Simulation summary

| compound | symmetry | theory | remark | enthalpy of mixing ΔH_mix from the P4/nmm end members HfTaSi and HfWSi [meV atom⁻¹] |
|---|---|---|---|---|
| tetragonal Hf2TaWSi2 | #115 | rev-vdW-DF2 | doubtful: the cell and its end members may not have kept one structure | -31.38 |
| Hf4Ta3WSi4 | I-42m | PET-OMat-S (machine-learned potential) | doubtful: the cell and its end members may not have kept one structure | -13.43 |